Relaxed structures from a DFT study of interstitial H near the interface of SiO2 on the polar faces of GaN

They can include metastable forms and reference structures, such as a clean host or a free molecule. Learned potentials proposed many of the starting structures, and made any amorphous part.

A periodic cell (Ga79H7N75O73Si33, charge +1), relaxed in r2SCAN:
267
Lattice="11.4786 0 0 -0.4415 11.4701 0 0.483 -0.349 25.1699" pbc="T T T"
N 2.299 8.871 0.434
N 8.453 7.225 0.517
N 4.594 11.138 0.597
N 9.377 4.206 0.696
N 6.247 4.907 0.738
N 3.222 5.758 0.707
N 0.113 6.502 0.707
N 5.41 8.036 0.68
N 1.008 3.492 0.847
N 10.709 9.585 0.826
N 7.719 10.377 0.841
N 1.888 0.485 0.853
N 10.315 1.211 0.906
N 7.197 1.949 0.887
N 4.112 2.746 0.963
Ga 1.876 7.083 1.247
Ga 10.25 7.755 1.242
Ga 4.073 9.371 1.199
Ga 3.72 0.906 1.336
Ga 11.118 4.764 1.349
Ga 8.011 5.454 1.262
Ga 7.195 8.573 1.32
Ga 1.028 10.112 1.31
Ga 6.759 0.138 1.37
Ga 8.975 2.456 1.423
Ga 2.763 4.023 1.418
Ga 4.997 6.228 1.36
Ga 0.563 1.727 1.496
Ga 5.885 3.212 1.511
Ga 9.452 10.911 1.48
N 1.898 7.067 3.236
N 10.25 7.797 3.237
N 4.097 9.339 3.206
N 6.76 0.147 3.337
N 3.681 0.915 3.334
N 11.145 4.751 3.313
N 8.061 5.519 3.256
N 4.99 6.28 3.307
N 7.192 8.56 3.278
N 1.022 10.094 3.286
N 0.585 1.703 3.429
N 8.95 2.464 3.381
N 5.877 3.217 3.429
N 2.77 4.007 3.356
N 9.416 10.868 3.408
Ga 1.915 0.401 3.95
Ga 3.22 5.799 3.933
Ga 0.122 6.55 3.89
Ga 8.507 7.283 3.929
Ga 5.418 8.073 3.912
Ga 2.359 8.831 3.902
Ga 10.733 9.559 3.923
Ga 4.556 11.095 3.932
Ga 10.278 1.192 4
Ga 7.194 1.925 4.002
Ga 4.092 2.715 3.97
Ga 1.004 3.512 3.972
Ga 9.375 4.263 3.955
Ga 6.32 5.023 3.972
Ga 7.637 10.338 3.962
N 7.182 1.937 5.948
N 4.097 2.733 5.926
N 1.008 3.507 5.913
N 9.378 4.262 5.915
N 6.315 5.026 5.926
N 3.24 5.789 5.887
N 0.136 6.553 5.872
N 8.51 7.296 5.899
N 5.435 8.074 5.892
N 2.371 8.836 5.871
N 10.736 9.574 5.884
N 7.647 10.343 5.927
N 4.569 11.1 5.903
N 1.902 0.405 5.953
N 10.276 1.183 5.955
Ga 3.715 0.932 6.468
Ga 0.561 1.732 6.482
Ga 8.943 2.474 6.544
Ga 2.77 4.023 6.536
Ga 11.149 4.77 6.518
Ga 1.918 7.055 6.5
Ga 10.27 7.807 6.532
Ga 1.012 10.047 6.49
Ga 9.419 10.842 6.546
Ga 6.772 0.147 6.565
Ga 5.875 3.245 6.552
Ga 8.063 5.53 6.59
Ga 4.997 6.298 6.563
Ga 7.196 8.566 6.567
Ga 4.125 9.329 6.566
N 1.945 7.075 8.437
N 6.774 0.154 8.526
N 3.69 0.937 8.453
N 0.592 1.724 8.489
N 8.944 2.461 8.484
N 5.862 3.245 8.507
N 2.751 4.034 8.481
N 11.151 4.748 8.466
N 5.01 6.298 8.531
N 10.274 7.823 8.49
N 7.212 8.575 8.538
N 4.135 9.34 8.548
N 1.019 10.074 8.51
N 9.451 10.839 8.507
N 8.053 5.523 8.561
Ga 1.912 0.412 8.668
Ga 0.172 6.553 9.003
Ga 10.276 1.185 9.055
Ga 7.179 1.96 9.137
Ga 4.072 2.755 9.075
Ga 1.008 3.523 9.146
Ga 9.39 4.234 9.138
Ga 4.558 11.15 9.134
Ga 6.283 5.008 9.236
Ga 3.24 5.802 9.168
Ga 8.525 7.301 9.203
Ga 5.475 8.05 9.213
Ga 2.36 8.816 9.163
Ga 10.747 9.56 9.22
Ga 7.683 10.356 9.176
N 0.246 6.551 10.872
N 10.331 1.187 10.957
N 4.004 2.75 10.957
N 7.157 1.96 11.088
N 9.386 4.204 11.082
N 3.26 5.796 11.089
N 2.385 8.855 11.124
N 7.756 10.385 11.119
N 4.519 11.196 11.098
N 0.955 3.496 11.152
N 6.237 4.978 11.25
N 8.528 7.285 11.182
N 5.497 8.079 11.238
N 10.817 9.502 11.237
Ga 4.158 9.385 11.513
Ga 11.124 4.877 11.604
Ga 6.814 0.166 11.719
Ga 0.514 1.704 11.656
Ga 8.95 2.418 11.709
Ga 5.76 3.146 11.714
Ga 10.363 7.607 11.687
Ga 9.539 10.892 11.745
Ga 2.768 4.036 11.783
Ga 8.041 5.462 11.776
Ga 1.922 7.011 11.794
Ga 3.841 1.095 11.903
Ga 7.287 8.634 11.904
Ga 4.937 6.292 11.974
Ga 1.067 9.963 12.043
N 1.965 0.508 12.162
O 10.643 6.046 13.067
H 1.836 0.485 13.184
O 4.944 2.055 13.218
O 10.729 0.054 13.332
H 2.743 3.932 13.304
H 1.731 6.899 13.3
O 8.849 1.902 13.437
O 6.06 11.141 13.403
O 8.196 5.292 13.56
O 7.44 8.914 13.701
O 4.796 6.359 13.795
O 1.32 9.555 13.772
Si 9.679 0.832 14.327
Si 9.616 5.556 14.256
Si 6.954 10.282 14.443
Si 4.971 2.398 14.84
O 6.063 3.606 14.909
O 10.152 4.202 14.934
O 8.245 11.165 14.929
O 3.171 8.034 14.981
Si 2.313 9.399 15.019
O 3.397 10.631 14.965
Si 3.935 6.617 15.146
O 3.502 2.861 15.322
O 2.815 5.427 15.307
O 9.633 6.785 15.306
O 10.529 1.629 15.454
O 5.412 1.123 15.712
O 0.975 3.421 15.665
O 5.923 10.093 15.691
Si 10.877 3.145 15.924
Si 2.478 3.969 15.93
Si 4.624 11.023 15.977
O 7.382 5.786 16.052
Si 6.789 4.266 16.205
O 1.499 9.489 16.39
Si 8.517 6.903 16.462
O 4.793 6.698 16.555
O 7.914 3.232 16.713
O 8.151 8.475 16.659
O 10.442 9.856 16.873
O 5.638 4.373 17.345
O 10.353 3.302 17.466
O 2.611 4.069 17.513
Si 8.959 9.617 17.5
O 4.137 10.8 17.496
Si 0.421 9.573 17.561
O 8.016 10.915 17.697
Si 5.268 5.866 17.89
O 9.114 6.443 17.892
Si 8.828 3.146 18.061
O 0.44 8.162 18.372
O 0.839 10.799 18.553
O 6.599 6.372 18.715
O 8.57 1.763 18.839
Si 2.711 4.833 18.919
O 4.048 5.758 18.936
Si 4.811 -0.176 19.024
Si 7.949 0.279 19.006
O 9.319 9.165 19.021
O 6.355 0.281 19.136
O 8.369 4.315 19.096
Si 8.139 5.924 19.084
O 1.429 5.787 19.167
O 3.923 1.157 19.283
Si 0.967 7.27 19.617
O 2.816 3.633 19.974
O 3.97 10.051 20.011
Si 1.128 -0.164 20.094
O 2.265 8.001 20.247
O 1.598 1.365 20.349
Si 3.067 2.082 20.312
Si 9.372 10.073 20.372
O 8.071 11.028 20.354
O 8.602 6.568 20.483
O 10.621 11.09 20.502
O 11.236 7.084 20.699
Si 2.83 9.352 20.939
O 1.603 10.399 21.062
Si 9.765 7.331 21.315
O 9.457 8.915 21.483
O 3.933 2.196 21.672
O 5.347 0.053 22.316
O 3.235 8.937 22.465
Si 4.827 1.488 22.797
O 9.668 6.745 22.849
O 5.731 8.973 23.396
O 4.919 4.482 23.495
O 11.072 4.581 23.536
O 1.109 7.664 23.513
O 6.043 2.249 23.566
O 9.768 2.23 23.624
O 8.364 4.422 23.627
O 2.325 5.059 23.553
O 1.124 1.208 23.734
O 6.973 6.57 23.652
O 7.792 -0.234 23.798
O 4.276 6.925 23.794
O 8.316 8.643 23.835
Si 2.281 8.714 23.774
Ga 5.605 10.714 23.756
O 9.918 10.658 23.827
Ga 6.604 4.017 23.949
Ga 0.754 5.909 23.907
Si 8.525 7.058 23.947
O 1.636 10.213 23.881
O 3.707 1.036 23.955
Si 9.791 3.774 24.037
Ga 10.858 0.902 24.092
Si 3.776 5.397 24.076
Si 5.737 7.572 24.075
Si 8.447 10.179 24.237
Si 2.313 0.292 24.257
H 7.652 1.569 25.03
H 1.496 3.084 24.993
H 11.141 9.356 24.978
H 4.679 2.418 25.117

A periodic cell (Ga79H7N75O73Si33, net moment 1 μB), relaxed in r2SCAN:
267
Lattice="11.4786 0 0 -0.4415 11.4701 0 0.483 -0.349 25.1699" pbc="T T T"
N 2.293 8.872 0.435
N 8.452 7.23 0.52
N 4.591 11.141 0.597
N 9.378 4.206 0.694
N 6.248 4.907 0.74
N 3.221 5.758 0.713
N 0.112 6.501 0.718
N 5.408 8.043 0.683
N 1.883 0.484 0.848
N 1.009 3.493 0.845
N 10.705 9.589 0.823
N 7.718 10.384 0.837
N 10.313 1.211 0.9
N 7.197 1.95 0.89
N 4.113 2.749 0.963
Ga 4.069 9.376 1.218
Ga 3.717 0.909 1.349
Ga 8.014 5.455 1.274
Ga 1.876 7.084 1.266
Ga 10.252 7.761 1.26
Ga 7.195 8.579 1.333
Ga 1.022 10.114 1.327
Ga 6.756 0.141 1.388
Ga 8.976 2.455 1.437
Ga 2.763 4.02 1.436
Ga 11.119 4.76 1.367
Ga 4.998 6.23 1.369
Ga 0.561 1.73 1.502
Ga 5.883 3.212 1.524
Ga 9.452 10.914 1.496
N 1.903 7.072 3.242
N 10.256 7.802 3.244
N 4.097 9.344 3.214
N 6.761 0.147 3.344
N 3.685 0.915 3.325
N 11.15 4.747 3.32
N 8.068 5.518 3.257
N 4.997 6.282 3.307
N 7.197 8.563 3.28
N 1.025 10.095 3.281
N 0.588 1.704 3.417
N 8.96 2.461 3.384
N 5.881 3.215 3.434
N 2.774 4.003 3.365
N 9.424 10.872 3.414
Ga 3.225 5.798 3.941
Ga 0.126 6.548 3.902
Ga 8.514 7.284 3.94
Ga 5.421 8.075 3.921
Ga 2.355 8.841 3.928
Ga 1.918 0.404 3.965
Ga 10.295 1.195 4.03
Ga 7.205 1.926 4.016
Ga 4.096 2.704 3.996
Ga 1.007 3.499 3.999
Ga 9.381 4.259 3.972
Ga 6.325 5.021 3.982
Ga 10.745 9.567 3.954
Ga 7.646 10.342 3.978
Ga 4.552 11.105 3.958
N 1.909 0.407 5.912
N 4.104 2.716 5.94
N 1.014 3.487 5.926
N 9.385 4.257 5.92
N 6.325 5.023 5.927
N 3.248 5.793 5.882
N 0.142 6.548 5.869
N 8.521 7.293 5.9
N 5.446 8.073 5.889
N 2.366 8.852 5.884
N 10.757 9.584 5.904
N 7.658 10.345 5.93
N 4.564 11.113 5.918
N 10.304 1.185 5.969
N 7.204 1.938 5.951
Ga 3.667 0.918 6.546
Ga 2.777 4.02 6.536
Ga 11.162 4.758 6.528
Ga 1.922 7.061 6.498
Ga 10.286 7.813 6.537
Ga 6.778 0.151 6.568
Ga 0.607 1.696 6.574
Ga 8.97 2.464 6.571
Ga 5.885 3.235 6.557
Ga 8.076 5.525 6.601
Ga 5.005 6.295 6.565
Ga 7.209 8.569 6.571
Ga 4.13 9.332 6.564
Ga 1.031 10.105 6.569
Ga 9.434 10.852 6.571
N 1.951 7.067 8.426
N 6.795 0.156 8.518
N 3.666 0.928 8.49
N 0.633 1.699 8.519
N 8.972 2.452 8.505
N 5.889 3.242 8.505
N 2.768 4.041 8.465
N 11.158 4.747 8.463
N 5.024 6.293 8.527
N 10.284 7.817 8.486
N 7.228 8.575 8.535
N 4.154 9.331 8.536
N 1.039 10.113 8.536
N 9.461 10.847 8.521
N 8.067 5.518 8.569
Ga 4.084 2.753 9.042
Ga 0.181 6.543 9.002
Ga 10.332 1.192 9.124
Ga 7.206 1.955 9.149
Ga 2.357 8.821 9.127
Ga 4.572 11.156 9.095
Ga 1.923 0.424 9.223
Ga 1.02 3.503 9.152
Ga 9.409 4.225 9.155
Ga 6.295 5.001 9.238
Ga 3.247 5.798 9.16
Ga 8.539 7.299 9.2
Ga 5.491 8.045 9.198
Ga 10.769 9.565 9.201
Ga 7.698 10.361 9.181
N 4.034 2.789 10.93
N 0.248 6.559 10.873
N 10.354 1.19 11.02
N 7.172 1.956 11.102
N 0.991 3.548 11.102
N 9.398 4.196 11.102
N 3.273 5.815 11.083
N 2.405 8.826 11.082
N 7.749 10.377 11.123
N 4.566 11.179 11.061
N 1.964 0.419 11.247
N 8.537 7.279 11.185
N 5.515 8.069 11.226
N 10.816 9.496 11.21
N 6.248 4.974 11.259
Ga 4.167 9.375 11.443
Ga 11.157 4.863 11.6
Ga 6.815 0.163 11.72
Ga 3.757 1.06 11.655
Ga 8.99 2.387 11.729
Ga 5.764 3.127 11.701
Ga 10.375 7.629 11.655
Ga 9.548 10.892 11.736
Ga 2.762 4.046 11.755
Ga 8.057 5.451 11.77
Ga 1.927 7.029 11.761
Ga 1.102 10.068 11.843
Ga 0.57 1.75 11.885
Ga 4.945 6.293 11.948
Ga 7.297 8.632 11.89
O 10.677 6.02 13.086
O 4.902 2.023 13.2
H 2.814 3.998 13.282
H 1.738 6.971 13.28
O 6.007 11.12 13.409
O 10.104 11.258 13.446
O 8.805 1.834 13.457
O 8.194 5.32 13.567
O 1.478 9.766 13.631
O 7.417 8.909 13.709
O 4.774 6.407 13.792
Si 9.628 5.545 14.244
Si 9.612 0.755 14.352
Si 6.914 10.267 14.431
Si 4.954 2.419 14.781
O 6.054 3.608 14.894
O 10.108 4.179 14.949
H 3.198 0.068 15.016
O 3.195 8.104 15.021
Si 2.196 9.338 14.962
Si 3.933 6.63 15.141
O 3.285 10.734 15.144
O 8.102 11.195 15.057
O 3.489 2.856 15.322
O 2.797 5.454 15.321
O 9.639 6.767 15.319
O 10.501 1.579 15.453
O 5.377 1.148 15.723
O 0.953 3.415 15.668
O 5.829 10.028 15.664
Si 10.851 3.101 15.893
Si 2.452 3.974 15.908
O 7.372 5.767 16.064
Si 4.714 11.075 16.098
Si 6.778 4.249 16.199
O 1.324 9.452 16.281
Si 8.51 6.883 16.455
O 4.78 6.712 16.558
O 7.877 3.198 16.728
O 8.103 8.45 16.657
O 10.349 9.896 16.931
O 5.612 4.368 17.328
O 10.339 3.266 17.449
O 2.604 4.06 17.495
Si 8.86 9.601 17.524
Si 0.342 9.573 17.55
O 4.204 10.816 17.581
O 7.883 10.871 17.759
Si 5.257 5.858 17.882
O 9.102 6.441 17.895
Si 8.823 3.125 18.054
O 0.401 8.171 18.364
O 0.871 10.792 18.499
O 6.586 6.351 18.719
O 8.582 1.745 18.852
Si 2.693 4.827 18.898
O 4.033 5.748 18.927
O 9.221 9.122 19.037
Si 4.82 -0.159 19.129
Si 7.932 0.285 19.075
O 8.367 4.301 19.086
O 1.414 5.792 19.126
Si 8.131 5.909 19.083
O 6.341 0.344 19.264
O 3.888 1.149 19.309
Si 0.944 7.264 19.602
Si 1.126 -0.177 20.05
O 2.779 3.633 19.965
O 3.975 10.035 20.052
O 2.245 8 20.219
O 1.563 1.358 20.326
Si 3.029 2.089 20.329
Si 9.354 10.042 20.374
O 8.074 11.026 20.405
O 10.616 11.048 20.411
O 8.593 6.55 20.485
O 11.223 7.06 20.686
Si 2.81 9.331 20.951
O 1.591 10.392 21.03
Si 9.758 7.307 21.323
O 9.48 8.897 21.486
O 3.902 2.199 21.679
O 5.324 0.053 22.324
O 3.209 8.905 22.464
Si 4.811 1.493 22.804
O 9.655 6.735 22.854
O 5.717 8.976 23.39
O 6.038 2.254 23.547
O 4.915 4.484 23.498
O 11.066 4.589 23.53
O 1.092 7.664 23.521
O 9.777 2.236 23.609
O 8.359 4.415 23.622
O 2.325 5.068 23.551
O 1.119 1.199 23.718
O 6.97 6.578 23.657
O 7.782 -0.237 23.784
O 4.276 6.925 23.799
O 8.317 8.65 23.826
Si 2.269 8.707 23.795
Ga 5.593 10.718 23.772
O 9.906 10.667 23.805
Ga 0.752 5.906 23.932
O 1.646 10.218 23.862
O 3.694 1.052 23.958
Si 9.789 3.776 24.041
Ga 6.6 4.019 23.964
Si 8.521 7.066 23.96
Ga 10.855 0.905 24.102
Si 3.775 5.399 24.088
Si 5.732 7.58 24.084
Si 8.442 10.186 24.238
Si 2.307 0.293 24.262
H 7.655 1.568 25.033
H 1.5 3.092 24.991
H 11.134 9.357 24.976
H 4.674 2.425 25.118

A periodic cell (Ga79H7N75O73Si33, charge -1), relaxed in r2SCAN:
267
Lattice="11.4786 0 0 -0.4415 11.4701 0 0.483 -0.349 25.1699" pbc="T T T"
N 2.331 8.885 0.416
N 8.489 7.239 0.514
N 4.633 11.155 0.589
N 9.417 4.216 0.685
N 6.288 4.918 0.723
N 3.259 5.772 0.703
N 0.146 6.513 0.711
N 5.446 8.058 0.675
N 1.925 0.496 0.831
N 1.049 3.505 0.833
N 10.745 9.602 0.817
N 7.759 10.399 0.839
N 10.352 1.221 0.89
N 7.241 1.96 0.879
N 4.159 2.759 0.947
Ga 4.105 9.389 1.21
Ga 3.757 0.92 1.34
Ga 8.054 5.465 1.271
Ga 1.912 7.101 1.254
Ga 10.29 7.775 1.26
Ga 7.235 8.592 1.331
Ga 1.064 10.125 1.318
Ga 6.796 0.154 1.389
Ga 9.02 2.466 1.435
Ga 2.806 4.03 1.422
Ga 11.158 4.772 1.36
Ga 5.041 6.242 1.356
Ga 0.601 1.739 1.49
Ga 5.93 3.224 1.512
Ga 9.494 10.926 1.498
N 1.944 7.091 3.224
N 10.299 7.818 3.242
N 4.14 9.355 3.205
N 6.809 0.16 3.344
N 3.73 0.92 3.307
N 2.824 4.016 3.348
N 11.194 4.76 3.309
N 8.116 5.53 3.252
N 5.049 6.295 3.29
N 7.245 8.577 3.278
N 1.067 10.107 3.272
N 0.632 1.713 3.401
N 9.01 2.473 3.378
N 5.938 3.227 3.418
N 9.471 10.886 3.414
Ga 3.272 5.822 3.916
Ga 0.17 6.561 3.9
Ga 8.56 7.295 3.947
Ga 5.468 8.089 3.917
Ga 2.397 8.855 3.927
Ga 1.962 0.416 3.96
Ga 10.344 1.208 4.037
Ga 7.258 1.939 4.021
Ga 4.151 2.709 3.969
Ga 1.052 3.51 3.982
Ga 9.428 4.269 3.977
Ga 6.373 5.034 3.98
Ga 10.79 9.581 3.965
Ga 7.695 10.355 3.987
Ga 4.598 11.115 3.955
N 3.302 5.832 5.844
N 1.955 0.42 5.901
N 4.174 2.71 5.897
N 1.071 3.5 5.899
N 9.437 4.263 5.923
N 6.379 5.036 5.923
N 0.189 6.561 5.859
N 8.572 7.303 5.906
N 5.498 8.09 5.88
N 2.409 8.867 5.882
N 10.803 9.598 5.915
N 7.715 10.36 5.937
N 4.616 11.121 5.909
N 10.358 1.202 5.971
N 7.268 1.95 5.955
Ga 3.714 0.927 6.534
Ga 2.854 4.038 6.458
Ga 11.222 4.766 6.528
Ga 1.963 7.074 6.5
Ga 6.826 0.163 6.571
Ga 0.663 1.718 6.583
Ga 9.032 2.474 6.603
Ga 5.939 3.244 6.551
Ga 8.132 5.532 6.616
Ga 5.056 6.311 6.556
Ga 10.339 7.822 6.554
Ga 7.259 8.582 6.578
Ga 4.176 9.342 6.564
Ga 1.079 10.124 6.584
Ga 9.489 10.878 6.599
N 2.91 4.074 8.334
N 11.226 4.748 8.447
N 1.983 7.077 8.429
N 6.84 0.17 8.515
N 3.712 0.934 8.47
N 0.697 1.729 8.514
N 9.044 2.459 8.545
N 5.956 3.248 8.496
N 5.089 6.319 8.516
N 10.337 7.821 8.502
N 7.275 8.59 8.537
N 4.197 9.339 8.528
N 1.087 10.133 8.547
N 8.13 5.521 8.584
N 9.517 10.884 8.552
Ga 4.142 2.758 9.001
Ga 0.222 6.524 9.043
Ga 3.306 5.81 9.112
Ga 2.4 8.832 9.136
Ga 4.61 11.166 9.094
Ga 1.968 0.456 9.249
Ga 10.432 1.226 9.196
Ga 7.262 1.966 9.157
Ga 1.161 3.548 9.179
Ga 9.499 4.24 9.189
Ga 6.344 5.011 9.232
Ga 8.584 7.313 9.216
Ga 5.536 8.064 9.213
Ga 10.816 9.576 9.218
Ga 7.744 10.378 9.186
N 4.012 2.793 10.905
N 0.255 6.511 10.92
N 4.588 11.186 11.045
N 10.457 1.226 11.117
N 7.189 1.977 11.104
N 9.469 4.21 11.145
N 3.262 5.758 11.056
N 2.438 8.814 11.087
N 7.764 10.387 11.119
Ga 2.45 3.962 11.217
N 6.266 4.978 11.247
N 8.553 7.297 11.193
N 5.521 8.057 11.237
N 10.838 9.502 11.209
N 1.998 0.43 11.253
Ga 4.192 9.386 11.471
Ga 6.832 0.176 11.718
Ga 3.785 1.062 11.689
Ga 5.744 3.145 11.687
Ga 10.394 7.641 11.697
Ga 9.016 2.4 11.752
Ga 11.175 4.886 11.818
Ga 8.075 5.466 11.767
Ga 1.953 7.01 11.769
Ga 9.555 10.884 11.752
Ga 7.301 8.642 11.916
Ga 1.131 10.058 11.87
Ga 4.923 6.258 11.953
Ga 0.62 1.589 12.194
N 0.982 3.597 12.459
O 4.861 2.033 13.155
O 10.594 6.167 13.15
H 1.778 6.874 13.276
O 5.982 11.126 13.385
O 8.774 1.855 13.468
H 1.089 3.669 13.472
O 9.929 11.17 13.502
O 8.147 5.342 13.571
O 1.314 9.597 13.614
H 0.891 1.216 13.664
O 7.379 8.93 13.731
O 4.69 6.37 13.786
Si 9.556 5.605 14.283
Si 9.509 0.742 14.388
Si 6.834 10.278 14.463
Si 4.862 2.379 14.759
O 5.959 3.589 14.891
O 10.079 4.222 14.938
Si 2.194 9.428 14.93
O 3.045 8.047 15.012
O 3.27 10.655 14.959
Si 3.807 6.624 15.117
O 7.982 11.24 15.117
O 3.382 2.894 15.183
O 2.68 5.421 15.26
O 9.543 6.79 15.382
O 10.397 1.595 15.476
O 5.274 1.132 15.695
O 0.869 3.409 15.694
O 5.752 10.043 15.666
Si 10.759 3.114 15.907
Si 2.382 3.957 15.892
Si 4.498 11.025 15.95
O 7.266 5.768 16.067
Si 6.678 4.239 16.189
O 1.305 9.523 16.267
Si 8.392 6.887 16.49
O 4.652 6.659 16.552
O 7.803 3.213 16.714
O 8.001 8.452 16.696
O 10.292 9.866 16.886
O 5.535 4.344 17.34
O 10.241 3.29 17.461
O 2.586 4.032 17.474
Si 0.303 9.581 17.498
Si 8.817 9.602 17.512
O 4.045 10.803 17.486
O 7.864 10.882 17.747
Si 5.157 5.835 17.878
O 8.994 6.431 17.921
Si 8.72 3.129 18.057
O 0.365 8.162 18.303
O 0.752 10.785 18.515
O 6.481 6.343 18.727
O 8.467 1.75 18.849
Si 2.614 4.795 18.885
O 3.953 5.713 18.948
Si 4.709 -0.176 19.006
Si 7.837 0.272 19.041
O 9.199 9.141 19.029
O 8.258 4.292 19.105
O 1.328 5.76 19.081
Si 8.022 5.9 19.103
O 6.244 0.288 19.184
O 3.82 1.162 19.237
Si 0.882 7.251 19.539
O 2.667 3.599 19.954
O 3.855 10.055 19.989
Si 1.043 -0.213 20.069
O 2.197 7.946 20.179
Si 2.991 2.061 20.304
O 1.546 1.296 20.385
Si 9.278 10.062 20.366
O 7.977 11.021 20.384
O 8.505 6.547 20.499
O 10.526 11.085 20.456
O 11.149 7.074 20.623
Si 2.739 9.296 20.897
O 1.468 10.29 21.026
Si 9.698 7.318 21.289
O 9.397 8.903 21.472
O 3.925 2.19 21.62
O 5.339 0.053 22.319
O 3.202 8.876 22.4
Si 4.833 1.506 22.763
O 9.656 6.749 22.829
O 5.728 8.992 23.384
O 6.067 2.27 23.496
O 4.941 4.496 23.49
O 11.091 4.611 23.519
O 2.352 5.091 23.546
O 1.101 7.689 23.525
O 9.816 2.247 23.6
O 8.39 4.419 23.61
O 1.148 1.207 23.71
O 6.993 6.587 23.651
O 7.818 -0.226 23.779
O 4.306 6.94 23.791
Si 2.302 8.717 23.762
O 8.329 8.659 23.842
O 1.717 10.24 23.837
Ga 5.626 10.737 23.763
O 9.939 10.669 23.8
O 3.719 1.099 23.935
Ga 6.629 4.025 23.945
Ga 0.777 5.927 23.925
Si 9.822 3.787 24.032
Si 8.545 7.074 23.955
Ga 10.886 0.909 24.093
Si 3.805 5.415 24.081
Si 5.761 7.597 24.077
Si 2.349 0.314 24.247
Si 8.475 10.196 24.24
H 7.706 1.572 25.023
H 1.537 3.105 24.979
H 11.169 9.365 24.97
H 4.716 2.429 25.102
